Simulation summary

formula  system  method  remark  ⁶⁷Zn quadrupolar coupling constant C_Q [MHz]
amorphous InGaZnO4  Zn atom (bonded to 5 O; 2.40 Å from the defect) at an O vacancy holding two H (charge +2; as one H on metal and a hydroxyl; the missing O was bonded to 1 In and 2 Ga; nearest metals Ga at 1.9 Å, Ga at 2.1 Å, In at 2.3 Å, Zn at 2.9 Å and Zn at 3.1 Å)  HSE06 on r2SCAN geometries  such values missed their lab check; a learned potential made the glass; includes a lasting rearrangement of the glass  -17.6